Formula  Case  Method  Remark  Quadrupole coupling C_Q of ¹⁷O [MHz]
a-InGaZnO₄ model prepared by cooling at 270 K/ps  O atom (bonded to 2 Ga and 1 Zn; 3.98 Å from the defect) at an O vacancy holding two H (charge +2; as one H on metal and a hydroxyl; the missing O was bonded to 2 In, 1 Ga and 1 Zn; nearest metals Ga at 1.7 Å, Zn at 2.2 Å, In at 2.3 Å, In at 2.3 Å and In at 3.7 Å)  HSE06 on r²SCAN geometries  such values missed their lab check; a learned potential made the glass  6.03